According to r2SCAN+rVV10, the reaction Mg-O + HF → Mg-F + H-O of one molecule with one Mg-O bond in amorphous CaMgSi2O6 (at one 2.14 Å bond picked as typical, with the attacked Mg bonded to 4 O, and the leaving O to 1 Si and 3 Mg at angles of 88°, 116° and 133° to the bond) (remark: a learned potential made the glass; other bonds change too; the molecule falls apart with no barrier) has a ZPE-corrected minus uncorrected reaction energy (both measured from the free gas and the empty glass) of 0.12 eV.